formula	system	functional	remark	result
CH3NC(CH3)(O)NCH3/Ir(111) adsorption system	-	optB88-vdW//rev-vdW-DF2	the same calculation in rev-vdW-DF2 missed its lab check	E_f (vs. CH4(g), NH3(g), H2O(g), H2(g)) 3.91 eV
CH2CCC adsorbed on Ru(0001)	-	optB88-vdW//rev-vdW-DF2	the same calculation in rev-vdW-DF2 missed its lab check	formation energy referenced to gas-phase CH4 and H2 4.62 eV
Ti(CH3)2Cl2 adsorbed on Al-terminated γ-TiAl(110)	-	RPBE//rev-vdW-DF2	the same calculation in rev-vdW-DF2 missed its lab check	E_form using solid Ti and CH4, HCl and H2 gases as references -1.91 eV
CNH2/Rh(111) adsorption system	-	RPBE//rev-vdW-DF2	the same calculation in rev-vdW-DF2 missed its lab check	formation energy w.r.t. CH4(g) + NH3(g) + H2(g) 1.32 eV
one N atom replacing one O atom in a-InGaZnO4 cooled at a rate of 3 K ps⁻¹	at an O site originally bonded to Ga at 1.82 Å, Zn at 1.91 Å, In at 2.07 Å, Fermi level at the conduction band minimum, against ½N2 and ½O2	r2SCAN meta-GGA	a learned potential made the glass; not checked against measurements, and a related check on crystals missed; one site in one model; in a larger cell the conduction band may take its electrons	E^f (q = -1) 4.27 eV
O adatom on the Mo(110) surface with an initial Br areal density of 5.3 nm⁻²	1.12 nm² cell	rev-vdW-DF2	this method missed its lab check on clean surfaces	formation energy referenced to gas-phase H2O and H2 -1.45 eV; weakening of adsorption relative to the clean surface (positive if weaker) 0.38 eV
substitutional nitrogen impurity (N_O) in amorphous In-Ga-Zn-O of composition In:Ga:Zn = 5:1:6	at an O site originally bonded to In at 2.14 Å, In at 2.20 Å, In at 2.21 Å, Fermi level at the conduction band minimum, against ½N2 and ½O2	HISS	a learned potential made the glass; not checked against measurements, and a related check on crystals missed; one site in one model	E^f (q = +1) 5.37 eV; E^f (q = -1) 4.29 eV
single H2O inserted into amorphous In-Ga-Zn oxide (1:1:2 cation ratio) as an intact molecule or an OH pair	at a site beside a void where it rests at charge 0 as two hydroxyls, with O bonded to Ga at 1.86 Å, In at 2.21 Å, and O bonded to Zn at 1.96 Å, Zn at 2.11 Å, In at 2.22 Å, Fermi level at the conduction band minimum, against water vapour	DD-PBE0	a learned potential made the glass; not checked against measurements, and a related check on crystals missed; without dispersion; one site in one model	E^f (q = 0) -0.99 eV